Sr2AgAl7 in P4mm, elements: metals by r2SCAN => lowest antisite pair formation energy -0.07 eV
AgZn3InS5 in P1 by r2SCAN+rVV10 => lowest antisite pair formation energy 0.11 eV
Ge4TeSe3 in P3m1, elements: metals by r2SCAN+rVV10 => lowest antisite pair formation energy 1.72 eV
Cu4HfTe4 in I-42m by r2SCAN+rVV10 (remark: another defect is cheaper) => lowest antisite pair formation energy 2.36 eV
NaGdSe2 in R-3m by r2SCAN => lowest antisite pair formation energy 0.87 eV
Sc4Te4Se in C2/m by r2SCAN+rVV10 => lowest antisite pair formation energy 0.95 eV
Li2SrSnO4 in I-42m by r2SCAN => lowest antisite pair formation energy 2.32 eV
Gd3Pd6Ga2 in Im-3m by r2SCAN (remark: another defect is cheaper) => lowest antisite pair formation energy 1.01 eV
Cu2CdSiSe3S in Cm by r2SCAN+rVV10 => lowest antisite pair formation energy 0.39 eV
Mn2Pt5Al in Pbam by r2SCAN => lowest antisite pair formation energy 0.41 eV
Ti2NbAl in Cmcm by r2SCAN => lowest antisite pair formation energy 0.21 eV
Zr6NiGa2 in P-62m by r2SCAN => lowest antisite pair formation energy 0.95 eV